| Crystal | Space group | System | Theory | Remark | Result | experiment |
|---|---|---|---|---|---|---|
| the first transition state in the aqueous cleavage of the Si-N bond of Si(NH2)2F-NH2 (a cluster model of silicon nitride) by HF2⁻ | - | 3 further explicit waters, etchant at 1 mol/L, associative path; at this point: Si-F forms | B3LYP-D4/C-PCM | - | Si-N distance (bond to the leaving group) 1.685 Å; magnitude of the imaginary frequency 99 cm-1; Si-F distance (forming bond) 2.693 Å; angle between the forming bond and the bond to the leaving group 77 degrees | - |
| zinc-blende InAs | - | Re_In | DD-RSH-CAM | a charge may not be stable; this method missed its lab check | highest stable charge 2 e | - |
| slab model of the orthorhombic Pca21 HfO₂ (001) surface (free-standing, 2 cation layers) | - | polar axis c, with 1 × (OH⁻ added on the positive face and H⁺ added on the negative face) per 26 Å² cell | r2SCAN+rVV10 | not checked against measurements | mean bond length in cation layer 1 (counted from the polarization's positive face) 2.073 Å; mean bond length in cation layer 2 (counted from the polarization's positive face) 2.090 Å | - |
| a-In–Ga–Zn–O with cation ratio In:Ga:Zn = 1:3:2 | - | Ga atom (bonded to 4 O; 3.11 Å from the defect) at an O vacancy (charge 0; the missing O was bonded to 1 In, 1 Ga and 1 Zn; nearest metals Zn at 1.5 Å, Ga at 1.6 Å, In at 2.5 Å, Ga at 3.1 Å and Ga at 3.1 Å) | LAK on r2SCAN geometries | such values missed their lab check; a learned potential made the glass | quadrupole coupling C_Q of ⁷¹Ga 16.6 MHz | - |
| an adlayer of Cp on Al-terminated Al3Ta(110) | - | 1.86 nm² cell | RPBE//rev-vdW-DF2 | not checked against measurements | mean formation energy per adsorbate (3.8 per nm², against CH4(g) and H2(g)) 6.84 eV; mean formation energy per adsorbate (4.3 per nm², against CH4(g) and H2(g)) 7.00 eV; mean formation energy per adsorbate (4.8 per nm², against CH4(g) and H2(g)) 7.38 eV; mean formation energy per adsorbate (5.4 per nm², against CH4(g) and H2(g)) 7.70 eV | - |
| pristine Mo(110) | - | Mo atom (bonded to 5 Cl, and to 2 Mo of the surface) of intact adsorbed MoCl5, coverage 0.89 per nm² | r2SCAN on r2SCAN+rVV10 geometries | may be in another magnetic state; at best metastable, as a reacted form is lower | Bader charge of Mo (ground state) 1.13 e; Bader charge of Mo (with the core hole, counting its charge) 0.75 e; adsorbate's gain of Bader electrons with the core hole (which overstates the charge transfer) 1.20 | - |
| isolated As⁰–Ba⁰ atom pair | - | lowest electronic state found, relative to the separate atoms | scalar-relativistic ωB97M-V | not checked against measurements | interaction energy (1.3 Å apart) 69.17 eV; interaction energy (1.4 Å apart) 46.96 eV; interaction energy (1.5 Å apart) 31.64 eV; interaction energy (1.6 Å apart) 21.13 eV; interaction energy (1.8 Å apart) 8.900 eV; interaction energy (2 Å apart) 3.002 eV | - |
| isolated He⁰–Hf⁰ atom pair | - | lowest electronic state found, relative to the separate atoms | scalar-relativistic PBE0 | not checked against measurements; lacks spin-orbit coupling, which matters here | interaction energy (2 Å apart) 0.476 eV; interaction energy (2.2 Å apart) 0.349 eV; interaction energy (2.4 Å apart) 0.271 eV; interaction energy (2.6 Å apart) 0.213 eV; interaction energy (2.8 Å apart) 0.152 eV; interaction energy (3 Å apart) 0.095 eV | - |
| dissociative attachment of a free electron to PCl₃ (gas phase, products PCl₂⁻ and Cl) | - | - | PBE0-D3(BJ)//ωB97X-D3(BJ) | not checked against measurements | thermochemical threshold energy at 0 K 1.76 eV | - |
| Cu4O3 | Fddd | - | rev-vdW-DF2 | not checked against measurements; open d shells are described poorly without a U | harmonic enthalpy of formation at 298 K (from solid Cu and O2 gas at 1 bar) -0.574 eV/atom | - |
| O2 on P's site in free-standing monolayer phosphorene | - | - | HSE06 | - | most stable charge with Fermi level in mid gap 0.00 e; highest stable charge 0.00 e; lowest stable charge -1 e | - |
| the gas-phase dissociative ionization e⁻ + InCl3(OH2) → InCl3⁺ + H2O + 2 e⁻ | - | - | B2GP-PLYP-D3(BJ)//ωB97X-D3(BJ) | not checked against measurements | thermochemical threshold energy at 0 K 11.79 eV | - |
| Ca-substituted wurtzite ZnO (8.33% cation-site substitution) | - | (0001) film at -1% biaxial strain, one quasi-random Zn44Ca4O48 cell | r2SCAN+rVV10 | - | mean Bader charge of Zn 1.28 e; mean Bader charge of Ca 1.53 e; mean Bader charge of O -1.30 e | - |
| Y vacancy on Al-terminated D019 Al3Y(10-11) | - | ideal cut, lowest-energy termination | RPBE | the same calculation in r2SCAN missed its lab check on pure metals' adatoms; its lowest form is Al vacancy plus Al on Y's site; a lower path may exist; may not be converged with the cell's size; this ideal face wouldn't be stable in equilibrium | migration barrier (along [010]) 2.78 eV; activation energy of diffusion, formation plus migration (along [010], stoichiometric crystal at 300 °C) 3.20 eV; migration barrier counted from the lowest metastable state on its path (along [010]) 2.36 eV | - |
| ZrAl₃ | I4/mmm | (101) surface plane, outer planes as cut: Al/Zr/Al/Al at depths of 0.0/0.5/1.0/1.5 Å, axes: 4.0 × 4.0 × 17.3 Å | r2SCAN+rVV10//rev-vdW-DF2 | not checked against measurements | work function 4.38 eV | ZrAl3 (phase not stated): work function = 3.31 eV (1400 K, approximate) |
| monoclinic ZrO2 | P21/c | F on O's site, in its lowest form at each charge | HSE06 | not checked against measurements | relaxation volume (charge +1, Fermi level at the valence band top) 0.5 Å³; relaxation volume (charge +1, Fermi level at the conduction band bottom) 0.0 Å³; slope of the formation energy with tensile biaxial strain in the (001) plane (charge +1, Fermi level at the valence band top) 24 meV/%; slope of the formation energy with tensile strain under uniaxial stress along [100] (charge +1, Fermi level at the valence band top) 25 meV/% | - |
| the gas-phase dissociative ionization e⁻ + GeMeI → GeI + CH3⁺ + 2 e⁻ | - | - | CCSD(T)//ωB97X-D3(BJ) | not checked against measurements | thermochemical threshold energy at 0 K 12.42 eV | - |
| amorphous Al₂O₃ surface with an OH density of 7.2 nm⁻² | - | inhibitor layer of CF3C2H4SH (bound by CF3C2H4SH + OH* → C3H4SF3* + H2O), 1.11 nm² cell | HSE06-D3(BJ)//r2SCAN+rVV10 | r2SCAN+rVV10 missed its lab check on layers' densities and losses; one patch of a glass that a learned potential made; the full layer is unfavourable at 200 °C and 100 Pa; the slab has a lower form | saturation coverage (until sites run out or further molecules gain over 0.5 eV less than the first) 3.6 molecules per nm² | - |
| OsSi | Pm3̄m | random distribution of silicon vacancies, 6.1 per 100 lattice sites, or 12% of the Si sites, atoms at rest, averaged over directions | PBEsol + Kubo-Greenwood | not checked against measurements; spin-orbit coupling, which is left out, would probably raise it | residual resistivity 26.5 μΩ cm; residual resistivity per defect concentration 4.3 μΩ cm per % of sites | - |
| isolated F⁰–Bi⁰ atom pair | - | lowest electronic state found, classical scattering by the repulsive part of the potential, by centre-of-mass energy | scalar-relativistic MP2 | not checked against measurements | momentum-transfer cross section (at 100 eV) 3.55 Å²; momentum-transfer cross section (at 300 eV) 2.18 Å²; momentum-transfer cross section (at 1000 eV) 1.11 Å²; momentum-transfer cross section (at 3000 eV) 0.542 Å² | - |
| Al3Sc | Pm-3m | dissolved W, rich limits set by the pure elements or spontaneous vacancies, ignoring other compounds | optB86b-vdW on r2SCAN geometries | the same calculation in r2SCAN missed its lab check | equilibrium activation energy of diffusion by Al vacancies, from its most stable site (Al-rich) 4.35 eV; equilibrium activation energy of diffusion by Al vacancies, from its most stable site (Sc-rich) 2.83 eV | - |
| gaseous AlMe2(OAc) | - | name: (acetato)dimethylaluminium | ωB97M-V without VV10//ωB97X-D3(BJ) | not checked against measurements | mean static electronic polarizability 11.7 Å³ | - |
| self-trapped-hole peroxide center with net charge +2 in amorphous In-Zn mixed oxide ([In]:[Zn] = 1:3) | - | on atoms within a few Å of an O site at the top of the valence band, originally bonded to Zn at 1.91 Å, Zn at 1.93 Å, Zn at 1.97 Å, Zn at 2.18 Å | HSE06 (relaxed in HSE06) | a learned potential made the glass; not checked against measurements, and a related check on crystals missed; one site in one model | effective correlation energy U -0.37 eV | - |
| gas-phase reaction SiMe3(NEt2) → SiMe3(NHEt) + C2H4 | - | - | r2SCAN-D4//PBE0-D3(BJ) | not checked against measurements | activation enthalpy at 298 K (one step) 267.4 kJ/mol | - |